HSE06 (33% exact exchange in cubic BN) defect energies in mass action gives beryllium-doped BAs with a dopant concentration of 10^18.8 cm⁻³, annealed at 575 °C after growth at 900 °C, an anion share of 0.5 and a hydrogen partial pressure of 10^−3 bar (remark: in holes, at the solubility limit) a log10 of the doping limit in cm⁻³ of 19.02. rev-vdW-DF2 gives ordered Ba₀.₅Sr₀.₅H₂ (space group No. 26) a magnetization M of 0.00 μB per atom. r2SCAN+rVV10 predicts that a (311) slab of MoSnTa₂ (space group No. 225) has a surface energy σ of 1.82 J/m². r2SCAN+rVV10 predicts that LiTlO2 (space group R-3m) has an enthalpy of formation of -0.80 eV atom⁻¹. PBE predicts that a (110) slab of Ca₃OSb (space group No. 221) has a surface energy σ of 0.35 J/m². r2SCAN+rVV10 gives Cu₃LiSe₄Sr₂ (space group No. 11) a magnetization M of 0.00 μB per atom. r2SCAN gives AlCoO₃ (space group No. 161) (non-spin-polarized) an enthalpy of formation of -2.31 eV atom⁻¹. PBE gives a (112̄0) slab of Be₆CuNi (space group No. 187) (non-spin-polarized) a surface energy σ of 2.08 J/m². r2SCAN gives titanium tetrafluoride (space group No. 139) a computed minimum vertical gap between the valence and conduction bands of 3.51 eV. VASP (r2SCAN) with the Fermi model predicts that 45 nm Si:P ([P] = 1×10²¹ cm⁻³) on Si:B ([B] = 2×10¹⁷ cm⁻³) after a 950 °C/80 s anneal with the interstitial concentration CI scaled by 2 has a drive-in distance of 75.1 nm, a sheet resistance (Rsh) of 102 Ω/sq, a profile abruptness at Xj of 3.58 nm/decade and an electrically active impurity concentration at the surface of 12.3 10¹⁹ cm⁻³. HSE06 gives CuGa₅Se₈ (space group No. 111) a computed bandgap energy of 1.54 eV. r2SCAN predicts that CIn₂Ta₂ (space group No. 164) has a magnetization M of 0.00 μB per atom. r2SCAN gives half-Heusler RuSbZr a volume of 21.0 A^3/atom. r2SCAN predicts that CuHoP₂ (space group No. 129) (remark: 4f moments left out) has a magnetization M of 0.00 μB per atom. r2SCAN+rVV10 gives Cl₄CsTl₃ (space group No. 229) an enthalpy of formation of -1.47 eV atom⁻¹. PBEsol gives B2 LiMg (space group Pm-3m) a theoretical density of 1.30 g/cm³ and a N(EF) of 0.42 per eV per atom.